How well do first-principles methods describe Rh3Te4 (C2/m)?

Band gap: calculated: r²SCAN 0.00 eV; GGA-PBEsol 0.00 eV; r2SCAN+rVV10 0.00 eV; HSE 0.00 eV; LDA 0.00 eV; r2SCAN-L 0.00 eV; AM05 0.00 eV; LAK 0.00 eV; GGA-PBE 0.00 eV; optB86b-vdW 0.00 eV | expt.: 0 eV (Cr3S4 type, metallic, no gap)